Within HSE06 on r2SCAN geometries, an O atom (neighbours Ga at 1.93 Å (which has 4 O), Ga at 2.17 Å (6 O), In at 2.19 Å (6 O), In at 2.36 Å (6 O); 2.62 Å from the defect) at an O vacancy holding two H (charge +1; as H2; the missing O was bonded to 3 Ga; nearest metals Ga at 2.2 Å, Ga at 2.2 Å, Ga at 2.5 Å, In at 3.5 Å and Ga at 3.7 Å) in amorphous In-Ga mixed oxide with a molar In-to-Ga ratio of 1:5 (remark: not checked against measurements; a learned potential made the glass; it may ionize in a larger cell; this form is never the stable one in HSE06) is found to have a ¹⁷O isotropic hyperfine coupling constant of -44.8 MHz, a smallest-magnitude ¹⁷O A-tensor principal component of -36.4 MHz, an intermediate-magnitude principal value of the ¹⁷O hyperfine tensor of -36.6 MHz and an oxygen-17 principal hyperfine parameter A of largest magnitude of -61.2 MHz.
The etch step (*N)2(*NH)SiBr + H2O(g) → (*N)2SiBr(OH)···*NH2 (H2O adding across the Si-N back bond (to *NH)) on β-phase Si3N4 (0001) surface functionalized with NH2 at 6.0 groups/nm² and NH at 6.0 groups/nm² (simulation cell of 1.50 nm²) was studied in HSE06-D3(BJ)//r2SCAN+rVV10 with a ωB97M-V cluster correction (remark: r2SCAN+rVV10 missed its lab check on barriers; a lower path may exist), where its E(TS) − E(adsorbed reactants) equals 2.19 eV and its TS energy relative to isolated reactants equals 1.72 eV.
An O atom (bonded to 4 In at 2.06 to 2.41 Å) in amorphous In2O3 (sample 1, generated by quenching, no defect introduced) was studied in HSE06 on r2SCAN geometries (remark: such values missed their lab check; a learned potential made the glass), where its C_Q(¹⁷O) equals -1.92 MHz.
F interstitial at the asymmetric 70° (10 -6 -4 1)/(8 -6 -2 -9) grain boundary in hcp Ru (MLIP stability rank 1/79 (rank 1 most stable), solute coverage 0.99 atoms/nm²) was studied in RPBE (remark: not checked against measurements; the solute changed the boundary's structure), where its segregation energy relative to the most stable bulk Ru site (negative = bound) equals -2.46 eV.
Within HSE06 ΔSCF on r2SCAN+rVV10 geometries, an N atom (bonded to 2 C and Hf, and to Mg of the surface; N-C 1.46 Å, N-Hf 2.15 Å, N-surface Mg 2.29 Å; one of 2 alike) of intact adsorbed Hf(NMe2)4 on clean MgO(100) surface (θ = 0.71 nm⁻²) (remark: its lab check passed, but had no case like this) is found to have a N 1s core-electron binding energy (CEBE) from the adsorbate-free substrate's vacuum level on a scale anchored to one measured line of 402.40 eV.
A full inhibitor layer of (dimethylamino)trimethylsilane (bound by SiMe3(NMe2) → SiC5H14N* + ½ H2) on bare Mo(110) (1.54 nm² cell, 2.0 molecules per nm²) was studied in RPBE//r2SCAN+rVV10 (remark: r2SCAN+rVV10 missed its lab check on layers' densities and losses), where its mean reaction energy, ΔE_rxn, per molecule equals 0.61 eV and its ΔE_rxn for re-adsorbing the most weakly bound molecule equals 0.92 eV.
Butylsilane adsorbed on bare Cu(111) (0.88 nm² cell) was studied in transition-state theory on rev-vdW-DF2//r2SCAN+rVV10 (remark: this method missed its lab check on desorption), where its Arrhenius activation energy of molecular desorption at 250 °C equals 0.53 eV, its base-10 logarithm of the rate constant for desorption of the intact molecule in s⁻¹ at 150 °C equals 11.6 and its base-10 logarithm of the rate constant for desorption of the intact molecule in s⁻¹ at 250 °C equals 12.9.
GaTi2N MAX phase (r2SCAN-optimized geometry) was studied in PBEsol + Boltzmann transport with a constant relaxation time (remark: the same calculation in r2SCAN missed its lab check on Hall coefficients for a constant mean free path), where its ordinary Hall coefficient R0 at 295 K in a weak field parallel to a (negative for electron-like carriers) equals -6.46 ×10⁻¹⁰ m³/C, its low-field ordinary Hall coefficient RH at 295 K for B ∥ c equals -5.27 ×10⁻¹⁰ m³/C and its ordinary ⟨RH⟩ (295 K, B → 0, orientation average) equals -6.06 ×10⁻¹⁰ m³/C.
The reaction Si-N + NH3 → Si-NH2 + H-N of one molecule with one Si-N bond in a-Si2N2O (arithmetic mean across 3 typical bonds) was studied in PBE0-D3(BJ) on r2SCAN+rVV10 geometries (remark: barely checked against measurements; a learned potential made the glass; probably about 0.2 eV too low, to judge by coupled cluster on molecules; at some sites the attacked bond doesn't fully break; at some sites a higher saddle may lie on the way; at some sites it includes the molecule's move from another atom, where it may react more easily), where its reaction barrier measured from the molecule's most stable state beside the bond equals 2.02 eV.
Within optB88-vdW//rev-vdW-DF2, the reaction C6H6* → CHCHCHCHCHCH* on Co(0001) (remark: not checked against measurements) is found to have a reaction energy relative to isolated adsorbed species, without coadsorbate interactions of 0.63 eV.
Within DFT-r2SCAN, interstitial oxygen paired with a substitutional boron impurity in diamond cubic elemental silicon (charge -1, C1 but nearly Cs symmetry, local vibrational mode: the 4th highest of 5) is found to have a ¹¹B→¹⁰B isotope shift of the harmonic frequency for the defect's B atom of 2.6 cm⁻¹.
HfCl4 adsorbed on 4H-SiC(0001), with one OH on each top Si atom (0.98 nm² cell) was studied in transition-state theory on optB88-vdW//r2SCAN+rVV10 (remark: not checked against measurements; on the hexagonally stacked one of this polytype's two terraces), where its Arrhenius activation energy of molecular desorption at 250 °C equals 1.01 eV, its base-10 logarithm of the rate constant for desorption of the intact molecule in s⁻¹ at 150 °C equals 6.0, its base-10 logarithm of the rate constant for desorption of the intact molecule in s⁻¹ at 250 °C equals 8.3, its base-10 logarithm of the rate constant for desorption of the intact molecule in s⁻¹ at 350 °C equals 9.9 and its base-10 logarithm of the rate constant for desorption of the intact molecule in s⁻¹ at 450 °C equals 11.0.
The reaction Hf(NEtMe)4 → HfC12H32N4(H)* (in which the surface's O-H bond parts, with what it took from the surface in brackets; Hf(NEtMe)4 = tetrakis(ethylmethylamido)hafnium) at a full inhibitor layer of bis(dimethylamino)dimethylsilane (bound by SiMe2(NMe2)2 + H* → SiC4H12N* + C2H7N; 1.7 per nm²) on a-HfO2 with a surface OH coverage of 6.7 per nm² (1.19 nm² slab cell, gas phase at 10 Pa) was studied in transition-state theory on ωB97M-V//r2SCAN+rVV10 (remark: not checked against measurements; a product has no bond to the surface, and might desorb; one patch of a glass that a learned potential made; the product can fall back, so it assumes a further step that takes 1 s; with estimated vibrations), where its log10 of the site-normalised net rate (s⁻¹) at 150 °C, parallel reactions not considered equals -8.9, its log10 of the site-normalised net rate (s⁻¹) at 250 °C, parallel reactions not considered equals -11.1 and its log10 of the site-normalised net rate (s⁻¹) at 350 °C, parallel reactions not considered equals -12.6.
the gas-phase reaction SbH2Ph → SbH + C6H6 was studied in CCSD(T)//PBE0-D3(BJ) (remark: not checked against measurements; the products need a change of spin), where its one-step enthalpy of the transition state relative to the reactants at 298 K equals 146.0 kJ/mol.
The bound N–vacancy pair, with the vacancy on the Al site, in cubic Al3Sc (scandium trialuminide) in Pm-3m, No. 221 (N with 3 Al and 2 Sc neighbors) was studied in DFT-r2SCAN (remark: not checked against measurements), where its binding energy of interstitial nitrogen to the vacancy excluding ZPE (positive for attraction) equals 0.70 eV and its interstitial N–vacancy binding energy including zero-point energy (positive = attractive) equals 0.69 eV.
Within DFT-HSE06, nitrogen incorporated in place of oxygen in an amorphous InGaZnO4 network quenched at 3 kelvin per picosecond (O site originally coordinated by two Ga at 1.84 and 1.86 Å and one In at 2.20 Å) (remark: a learned potential made the glass; not checked against measurements, and a related check on crystals missed; the RPA puts such levels lower in energy; one site in one model; includes a lasting rearrangement of the glass) is found to have an Ec − ε(+/-) of 1.25 eV.
Within PBEsol + Landauer transport, substitutional Co on Al sites at the Σ3 (112)[1-10] STGB in CsCl-structured RuAl (1.15 at/nm² of solute) (remark: the same calculation in r2SCAN missed its lab check on pure metals' clean boundaries; what a magnetic solute adds depends strongly on the functional; the functionals differ on the solute's moment; may not be converged) is found to have a change in specific resistance relative to the clean grain boundary of 0.176 fΩ m², a RA product of 0.798 fΩ m², a mean electron reflectivity of 52.1 % and a Landauer conductance per unit area of 0.6533 ×10¹⁵ S/m².
Within r2SCAN + dilute-defect thermodynamics with r2SCAN vibrations, a silicon antisite on the nickel site in cubic Ni3Si (trinickel silicide) in Pm-3m, No. 221 (remark: not checked against measurements; uses lower magnetic states in which it wasn't relaxed) is found to have a log10 of the equilibrium defect site fraction (per lattice site) at 400 °C, on-stoichiometry of -7.0, a base-10 logarithm of the equilibrium number of defects per lattice site at 400 °C in off-stoichiometric material with 0.2 at.% excess nickel of -11.3 and a base-10 logarithm of the equilibrium number of defects per lattice site at 400 °C in off-stoichiometric material with 0.2 at.% excess silicon of -2.7.
Within r2SCAN+rVV10, initially bare Ni(100), after adsorbing 4.2 S per nm² (0.96 nm² cell) (remark: from a provisional projection) is found to have an ICOHP_avg,before of retained Ni–Ni back bonds for surface Ni that ends up bonded to 1 added S of -1.15 eV and a mean ICOHP of the intact Ni–Ni back bonds after modification, for surface Ni bonded to 1 added S of -1.04 eV.
The reaction MoCl5 → MoCl5* (between the inhibitors) at a full inhibitor layer of acetic acid (bound by AcOH + OH* → C2H3O2* + H2O; 5.7 per nm²), less one molecule per cell, on wurtzite CoO(0001) with 5.7 bridging OH per nm² (a model of cobalt's native oxide) (1.40 nm² cell) was studied in r2SCAN+rVV10 (remark: not checked against measurements; its electronic state is in doubt), where its reaction energy from the separated reactants to the adsorbed products equals -2.21 eV.
Within DFT-PBEsol, Ba-alloyed SrTiO3 perovskite with 1 Ba on the Sr sublattice per 4 formula units ((001) film clamped to the lattice of SrVO3, space group Cmm2, pseudocubic axes a ≤ b) (remark: the same calculation in PBEsol on the r2SCAN+rVV10 structure missed its lab check; for one orientation of the dopants) is found to have an a-axis high-frequency permittivity ε∞ of 6.20, a high-frequency dielectric constant along b of 6.14 and an ε^∞_cc of 5.41.
Interstitial Cr in zinc-blende GeSi in F-43m was studied in DFT-HSE06 (remark: a lower state may be missing; this method missed its lab check), where its maximum stable charge state equals 1 e and its minimum stable charge q_min equals 0.00 e.
Within transition-state theory on rev-vdW-DF2//r2SCAN+rVV10, the reaction O-H* + SiHCl3 → O-SiHCl2* + HCl (first ligand exchange) on silanol-terminated SiO2(101) in the α-cristobalite structure, αOH = 4.9 OH/nm² (single silanols only) (A = 1.63 nm² per surface cell) (remark: r2SCAN+rVV10 missed its lab check on barriers) is found to have a log10(k/s⁻¹) from the adsorbed state at 300 °C of 4.7 and a log10(k/s⁻¹) from the adsorbed state at 400 °C of 5.7.
the process H2O2 + SiH2(OH)(PH2) → H2O + SiH2(OH)(OPH2) in the aqueous phase (solutes in molecular (undissociated) form, 1 M in pure water, implicit solvation only) was studied in PBE0-D3(BJ)/SMD//B3LYP-D4 (remark: checked against only a few measurements), where its Gibbs free energy of reaction at 25 °C equals -376.8 kJ/mol.
Within DFT-PBEsol, cubic Ta (elemental tantalum) in Im-3m, No. 229 (shear plane (112), shear direction [-1-11], constant isotropic confining pressure 4 GPa, all other stresses relaxed, stress and strain zeroed after pressurization) is found to have a true shear stress τ at γ = 1.4% of 0.93 GPa, a true shear stress τ at γ = 3.5% of 2.27 GPa, a true shear stress τ at γ = 7% of 4.38 GPa, a true shear stress τ at γ = 10.5% of 5.78 GPa and a true shear stress τ at γ = 14% of 6.66 GPa.
the cleavage of the In–N bond by HF in water for the In(OH)2(H2O)-NHIn(OH)2(H2O) cluster model of InN (microsolvated by 3 extra waters, 1 mol/L etchant, metal binds the entering ligand first) was studied in ωB97M-V/SMD//B3LYP-D4 (remark: this method missed its lab check; includes the metal's uptake of water; the metal may hold too few waters; forms with a further bridge, which can be much lower, were left out), where its G_rel of the reactant complex (RC) at 25 °C, with the infinitely separated reactants set to zero equals -52.4 kJ/mol, its G(TS1) − G(separated reactants) for In–F formation at 25 °C equals -35.0 kJ/mol, its Gibbs free energy of the intermediate (bond intact, new non-water ligand on the metal) relative to the separated reactants at 25 °C equals -65.5 kJ/mol, its G(TS2) − G(separated reactants) for In–N bond breaking with H transfer at 25 °C equals 12.2 kJ/mol and its Gibbs free energy of the product complex relative to the separated reactants at 25 °C equals -59.1 kJ/mol.
Within ωB97X-D3(BJ), the transition state of the gas-phase oxidative addition Rh(C2H4)Cp + H2O → RhH(C2H4)Cp(OH) (on the singlet surface) is found to have a r(O–H) for the bond being broken of 1.48 Å, a MBO(O–H) for the breaking bond of 0.30, an incipient Rh–O bond distance of 2.08 Å, a Mayer bond order of the incipient Rh···O bond of 0.55, an incipient Rh–H bond distance of 1.56 Å and a Mayer bond order of the incipient Rh···H bond of 0.63.
the MoO(NH)Cl3(ad) → MoO(HCl)NCl2(ad) step on the Mo/N termination of β-Mo2N(001) was studied in r2SCAN+rVV10//rev-vdW-DF2 (remark: the same calculation in rev-vdW-DF2 missed its lab check; no saddle was found on the path; the top lies below the separated reactants or products), where its maximum energy along the proposed reaction path, relative to the adsorbed reactant equals 1.33 eV.
A Si atom (bonded to 1 N at 1.76 Å and 3 Si at 2.30 to 2.35 Å; 1.1 Å into the Si from the interface) in a stack of Si2N2O film on the Si(001) substrate was studied in r2SCAN ΔSCF on HSE06 geometries (remark: atoms' shifts narrowly missed their lab check; one small model of the interface; the frozen core made Si's shifts 12% too large in test molecules), where its Si 2p CLS vs. mean BE inside the Si equals 0.39 eV.
Within DFT-PBEsol, orthorhombic Pca2₁ Hf0.5Zr0.5O2 (Hf16Zr16O64 SQS (one configuration), (001) film strained biaxially by +2%, collective polarization reversal, anions crossing the cation planes, Pbcm-mediated) (remark: not checked against measurements) is found to have a polarization reversal barrier of 155.6 meV per formula unit and a Psp (half the switching charge along c) of 69.8 μC/cm².
Within rev-vdW-DF2, the C(CF3)CHC(CF3)OSiO ring adsorbed on Rh(211) is found to have a nearest surface Rh distance from adsorbate C of 2.08 Å, a nearest surface Rh distance from adsorbate Si of 2.26 Å, a d_max(F-C) within the adsorbate of 1.37 Å, a longest carbon-carbon bond length in the adsorbate of 1.52 Å, a d_max(C-O) within the adsorbate of 1.39 Å and a d(O–Si) in the adsorbate of 1.72 Å.
O at the Σ5 (310)[001] symmetric tilt grain boundary in fcc Ir (interstitial, 1.07 solute atoms per nm²) was studied in PBEsol + Landauer transport (remark: the same calculation in r2SCAN missed its lab check on pure metals' clean boundaries; may not be converged), where its change in specific resistance relative to the clean grain boundary equals -0.058 fΩ m², its RA product equals 0.726 fΩ m², its mean electron reflectivity equals 59.9 % and its Landauer conductance per unit area equals 0.8252 ×10¹⁵ S/m².